Simulation summary

tetragonal titanium(IV) oxide [I41/amd] (anatase, [100] tension, other stress components zero) was studied in r2SCAN meta-GGA, where its distance between the Ti-O neighbours that the load stretches most (at 0% tensile strain) equals 1.933 Å, its distance between the Ti-O neighbours that the load stretches most (at 1% tensile strain) equals 1.947 Å and its distance between the Ti-O neighbours that the load stretches most (at 2.5% tensile strain) equals 1.970 Å.

tetragonal barium metatitanate [P4mm] (tetragonal perovskite, uniaxial tension along [111], other stresses relaxed) was studied in r2SCAN meta-GGA (remark: in r2SCAN the structure is unstable, or nearly so, even before it's strained), where its distance between the Ti-O neighbours that the load stretches most (at 0% tensile strain) equals 1.993 Å, its distance between the Ti-O neighbours that the load stretches most (at 1% tensile strain) equals 2.175 Å, its distance between the Ti-O neighbours that the load stretches most (at 1.38% tensile strain) equals 2.186 Å, its distance between the Ti-O neighbours that the load stretches most (at 1.75% tensile strain) equals 2.190 Å, its distance between the Ti-O neighbours that the load stretches most (at 2.5% tensile strain) equals 2.205 Å and its distance between the Ti-O neighbours that the load stretches most (at 5% tensile strain) equals 2.259 Å.